[OFR2] Hf6SiBi2 (P31m, no. 157), neutral bismuth-site vacancy, 27-atom cell, from the pure elements (remark: doubtful: it includes the strain energy of another functional's geometry): E_f = 3.22 eV
[PBEsol+DMFT] InPdTi6 (Pm-3, no. 200), gold substituting for palladium, 1 in 4: largest long-lived d-shell local moment in the paramagnetic state = 0.229 μB, largest instantaneous d-shell moment m_inst = 1.677 μB